Compound; Space group; Case; measured; Theory; Remark; Result
tetragonal AgMg2AlSe4; I-42m; (1 1 0) face; -; r²SCAN+rVV10; -; surface energy 0.61 J/m2
zinc-blende GaBi; -; (1 0 0) face; -; r²SCAN+rVV10; -; surface energy 0.63 J/m2
cubic Mg7Sc16CrO32; P-43m; (1 0 0) face; -; r²SCAN; -; ionization energy 3.15 eV
triclinic Ni7PtSi8; P-1; (1 -1 0) face, NSP calculation; -; r²SCAN; -; surface energy 1.83 J/m2
hexagonal PrMg5; P6/mmm; -; -; r²SCAN; -; volume 25.7 Å³/atom
monoclinic MoGeAs; C2/m; (2 0 -1) face; -; PET-MAD, on structures that it relaxed and DFT didn't; on (20−1), next to Mo; "barrier to splitting gaseous H2 by a learned potential, which relaxed the structures 0.093 eV; barrier to splitting adsorbed H2 by a learned potential, which relaxed the structures 0.31 eV; transition-state energy for splitting H2 by a learned potential, which relaxed the structures 0.09 eV; energy of H2's fragments side by side by a learned potential, which relaxed the structures 0.03 eV"
Nb3Rh; Pm-3n; (111) surface; -; r²SCAN+rVV10; -; surface energy 2.95 J/m2
cubic W31Ru; Fm-3m; -; -; r²SCAN; -; "largest atomic moment 0.42 μB; magnetisation 0.02 T; size of the spin polarisation at Fermi level 10 %; lead of parallel spins over the best other order 7 meV per magnetic atom"
tetragonal ScGeO; P4/nmm; -; -; r²SCAN+rVV10; -; "shear modulus 53 GPa; Young's modulus 137 GPa"
tetragonal Tb2FeRuSi2; P-4m2; -; -; r²SCAN+rVV10; -; volume 18.3 Å³/atom
half-Heusler NbCoSb; -; (1 1 1) face; -; r²SCAN; -; surface energy 1.18 J/m2
tetragonal Ba3Sc2O7; I4/mmm; -; -; r²SCAN; -; "shear modulus 46 GPa; Young's modulus 121 GPa"
La7CeAg8O16; R-3m; -; -; B3LYP; -; formation energy -2.48 eV/atom
trigonal Ti3Ta2C4; P-3m1; -; -; r²SCAN; -; "density 8.98 g/cm³; energy above competing phases 10 meV/atom; cohesive energy 7.62 eV/atom; states at Fermi level 0.19 per eV per atom"
triclinic ordered TiGe0.125Si0.875; P-1; -; -; OFR2; -; formation energy -0.74 eV/atom
LaPd6Te2; I4mm; -; -; r²SCAN; -; "shear modulus 23 GPa; Young's modulus 65 GPa"
tetragonal Ca4As2S; I4/mmm; -; -; HSE; -; volume 28.4 Å³/atom
monoclinic C2H4O2SeS; Pc; (0 1 0) face; -; r²SCAN+rVV10; -; ionization energy 5.62 eV
orthorhombic CaCd3O4; Cmmm; (2 0 1) face; -; the study of adsorption in HSE06 (starting from r²SCAN's structures); -; adsorption energy of F by HSE06 1.56 eV
orthorhombic Mg2AlSbN4; Pmn21; -; -; HSE; -; "theoretical least direct gap 3.16 eV; theoretical band gap with spin-orbit coupling 3.15 eV; density 4.22 g/cm³; energy above competing phases 31 meV/atom"
triclinic ZrTi2O6; P1; -; -; r²SCAN+U; -; formation energy -3.45 eV/atom
ilmenite NiTiO3; R-3; -; formation enthalpy = -1202.4 kJ/mol (298 K); r²SCAN+U; -; formation energy -2.48 eV/atom
tetragonal Sc5Ga3; I4/mcm; (1 1 4) face; -; r²SCAN+rVV10; -; surface energy 1.57 J/m2
tetragonal Ta4MoFe; P4/mmm; (1 1 0) face; -; r²SCAN; -; "adsorption energy of H2O by r2SCAN -0.89 eV; adsorption energy of NH3 by r2SCAN -1.28 eV; adsorption energy of H2O less that of NH3 by r2SCAN 0.393 eV"